DFT results

DFT-r2SCAN predicts that the Pd-Pt-Cu compound Pd₂Pt₂Cu (R3̄m, rhombohedral) has a magnetic moment of 0.00 Bohr magnetons per atom.
DFT-r2SCAN predicts that the Ni-Pb-Bi compound NiPb₂Bi₂ (P4bm, tetragonal) has a magnetic moment of 0.00 Bohr magnetons per atom.
r²SCAN+rVV10 predicts that CsAuTlIn3 (Cmcm) has a magnetic moment of 0.00 Bohr magnetons per atom.
DFT-r2SCAN predicts that BaPt3Al2 (P6/mmm) has a magnetic moment of 0.00 Bohr magnetons per atom.
DFT-r2SCAN gives HfAs₂O₇ (P2₁2₁2₁, orthorhombic) a magnetic moment of 0.00 Bohr magnetons per atom.
DFT-r2SCAN gives Ca3Ga2Ge4O14 (P321) a magnetic moment of 0.00 Bohr magnetons per atom.
DFT-HSE06 gives Ga₃LiO₂N₂ (Pmc2₁, orthorhombic) a magnetic moment of 0.00 Bohr magnetons per atom.
DFT-r2SCAN gives the Ti-Ta-Mo compound TiTaMo (P3m1, trigonal) a magnetic moment of 0.00 Bohr magnetons per atom.
DFT-r2SCAN gives the sodium tin selenide Na₂SnSe₂ (P2/c, monoclinic) a magnetic moment of 0.00 Bohr magnetons per atom.
r²SCAN+rVV10 predicts that KSbO3-type BiKO₃ has a magnetic moment of 0.00 Bohr magnetons per atom.
DFT-r2SCAN predicts that Ti₂NS₂ (R3̄m, rhombohedral) has a magnetic moment of 0.00 Bohr magnetons per atom.
DFT-r2SCAN gives Ac2MgSiN4 (P21/m) a magnetic moment of 0.00 Bohr magnetons per atom.
DFT-r2SCAN gives Ag2Ga2AlO5(OH) (P21/m) a magnetic moment of 0.00 Bohr magnetons per atom.
DFT-r2SCAN gives Ti₉GeS₁₆ (C2/m, monoclinic) a magnetic moment of 0.00 Bohr magnetons per atom.
r²SCAN+rVV10 gives Li2Pd5AlI4 (I4/mmm) a magnetic moment of 0.00 Bohr magnetons per atom.
DFT-r2SCAN gives Ba3N (P6322) a magnetic moment of 0.00 Bohr magnetons per atom.